Computed values

r²SCAN with HSE06 band edges gives kyanite-type Al₂GeO₅ [P-1] a n type limit below conduction band of 1.66 eV.